First-principles data

Q: What does r²SCAN+rVV10 give for ScYBr₆ (C2)?
A: The electron m* at 13° relative to [101] is 2.0 mₑ, the effective mass of electrons along the crystallographic b axis is 2.1 mₑ and the electron m* at 15° relative to [101̄] is 3.5 mₑ.

Q: What does r2SCAN give for MoPaCsO₆ (Imma)?
A: The electron mass parallel to the a-axis is 0.71 mₑ, the electron effective mass along the c axis is 1.3 mₑ and the effective mass of electrons along the crystallographic b axis is 2.4 mₑ.

Q: What does r²SCAN+rVV10 give for InZnCl₃ (Cc)?
A: The electron m* at 7° relative to [101] is 1.1 mₑ, the effective mass of electrons along the crystallographic b axis is 1.3 mₑ and the electron m* at 18° relative to [101̄] is 5.2 mₑ.

Q: What does r2SCAN give for Au₂CdF₁₂ (C2/c)?
A: The effective electron mass at 8° to the a direction is 4.2 mₑ, the effective mass of electrons at an angle of 8° to the normal of the ab plane is 8.8 mₑ and the effective mass of electrons along the crystallographic b axis is 20 mₑ.

Task: estimate the r2SCAN result for KAg₃MnC₆N₆ (P312).
Answer: mn* parallel to the (001) plane 0.50 mₑ and electron effective mass along the c axis 2.1 mₑ

Task: estimate the r2SCAN result for TlLa(CO3)2 (C2/c).
Answer: electron effective mass at 4° from the normal to the bc plane 2.8 mₑ, effective mass of electrons along the crystallographic b axis 3.1 mₑ and effective electron mass at 4° to the c direction 13 mₑ

Q: What does r²SCAN+U+rVV10 give for CuFeI2Cl2 (P1)?
A: The effective electron mass at 10° to the a direction is 7.5 mₑ and the electron m* at 17° relative to [111] is 37 mₑ.

Task: estimate the r²SCAN+rVV10 result for C₁₀H₈CdN₆Se₂ (P2₁/c).
Answer: effective mass of electrons along the crystallographic b axis 2.1 mₑ, effective mass of electrons at an angle of 19° to the normal of the ab plane 36 mₑ and effective electron mass at 19° to the a direction 50 mₑ

Q: What does r²SCAN+rVV10 give for In₂H₂Te₂SO₁₁ (C2/c)?
A: The effective mass of electrons at an angle of 13° to the normal of the ab plane is 0.68 mₑ, the effective mass of electrons along the crystallographic b axis is 1.3 mₑ and the effective electron mass at 13° to the a direction is 1.3 mₑ.

Q: What does r2SCAN give for hafnium oxide (C2/m)?
A: The electron m* at 5° relative to [101] is 0.86 mₑ, the effective mass of electrons along the crystallographic b axis is 1.5 mₑ and the effective mass of electrons in the [101̄] direction is 1.9 mₑ.

Task: estimate the r2SCAN result for HfMnNa₂S₄ (P2/m).
Answer: effective mass of electrons along the crystallographic b axis 0.27 mₑ, effective mass of electrons in the [101] direction 0.93 mₑ and electron m* at 3° relative to [101̄] 24 mₑ

Q: What does r²SCAN+rVV10 give for C₁₀H₆Ag₂N₁₀O₆ (C2/c)?
A: The effective mass of electrons along the crystallographic b axis is 3.2 mₑ and the electron mass parallel to the a-axis is 18 mₑ.

Task: estimate the r2SCAN result for TiSrLi₂S₄ (I4̄2m).
Answer: mn* parallel to the (001) plane 2.6 mₑ and electron effective mass along the c axis 4.2 mₑ

Q: What does r²SCAN+rVV10 give for Tl₂KSeF (P2₁/m)?
A: The effective mass of electrons along the crystallographic b axis is 0.29 mₑ, the electron mass parallel to the a-axis is 0.51 mₑ and the electron effective mass along the c axis is 1.1 mₑ.

Q: What does r²SCAN+U+rVV10 give for NH₄Fe(SO₄)₂·2H₂O (P1)?
A: The electron mass parallel to the a-axis is 10 mₑ.

Q: What does r²SCAN+rVV10 give for ZrZnBa₂S₅ (Cmc2₁)?
A: The electron mass parallel to the a-axis is 0.28 mₑ, the electron effective mass along the c axis is 1.0 mₑ and the effective mass of electrons along the crystallographic b axis is 6.0 mₑ.

Task: estimate the r2SCAN result for NpO3 (I4/mcm).
Answer: mn* parallel to the (001) plane 4.2 mₑ and electron effective mass along the c axis 0.98 mₑ

Task: estimate the r2SCAN result for Sc(H2PO4)3 (R3c).
Answer: mn* parallel to the (001) plane 7.5 mₑ and electron effective mass along the c axis 5.3 mₑ

Task: estimate the r2SCAN result for KH₃PO₃F (P2₁/c).
Answer: effective mass of electrons at an angle of 18° to the normal of the ab plane 1.0 mₑ, effective mass of electrons along the crystallographic b axis 4.9 mₑ and effective electron mass at 18° to the a direction 5.3 mₑ

Q: What does r²SCAN+rVV10 give for K5CaTaP4 (Cc)?
A: The effective electron mass at 2° to the c direction is 2.0 mₑ, the effective mass of electrons along the crystallographic b axis is 5.7 mₑ and the electron effective mass at 2° from the normal to the bc plane is 14 mₑ.

Q: What does r2SCAN give for PrNdO2S (P3m1)?
A: The mn* parallel to the (001) plane is 0.61 mₑ and the electron effective mass along the c axis is 0.84 mₑ.

Task: estimate the r2SCAN result for AmHF₁₀B₂ (P2₁/m).
Answer: effective mass of electrons along the crystallographic b axis 6.0 mₑ

Task: estimate the r²SCAN+U result for barium hexafluoronickelate(IV) (R3̄m).
Answer: mn* parallel to the (001) plane 4.0 mₑ and electron effective mass along the c axis 3.3 mₑ

Task: estimate the r²SCAN+rVV10 result for Bi₄As₂S₃ (P3̄m1).
Answer: mn* parallel to the (001) plane 0.092 mₑ

Q: What does r²SCAN+rVV10 give for Y₂OBr₃ (C2/m)?
A: The electron mass parallel to the a-axis is 0.93 mₑ, the effective mass of electrons along the crystallographic b axis is 1.1 mₑ and the effective electron mass along c* is 11 mₑ.

Q: What does r²SCAN+U give for α1-chromium(II) diphosphate (C2/c)?
A: The effective mass of electrons along the crystallographic b axis is 12 mₑ.

Q: What does r²SCAN+rVV10 give for NpHgS₂ (P3̄m1)?
A: The mn* parallel to the (001) plane is 3.1 mₑ and the electron effective mass along the c axis is 8.0 mₑ.

Q: What does r2SCAN give for PaCa₂N₃ (Immm)?
A: The effective mass of electrons along the crystallographic b axis is 0.63 mₑ, the electron mass parallel to the a-axis is 0.84 mₑ and the electron effective mass along the c axis is 1.7 mₑ.

Task: estimate the r²SCAN+rVV10 result for Rb3CaSn2Br9 (P-3m1).
Answer: mn* parallel to the (001) plane 0.43 mₑ and electron effective mass along the c axis 0.68 mₑ

Task: estimate the r²SCAN+rVV10 result for PrCsS₂ (P6₃/mmc).
Answer: mn* parallel to the (001) plane 0.51 mₑ and electron effective mass along the c axis 0.62 mₑ

Q: What does r2SCAN give for PbNa₄Si₂S₆ (C2)?
A: The electron effective mass at 7° from the normal to the bc plane is 0.51 mₑ, the effective mass of electrons along the crystallographic b axis is 0.59 mₑ and the effective electron mass at 7° to the c direction is 2.0 mₑ.

Q: What does r2SCAN give for BaCd(CO3)2 (R-3)?
A: The mn* parallel to the (001) plane is 0.57 mₑ and the electron effective mass along the c axis is 46 mₑ.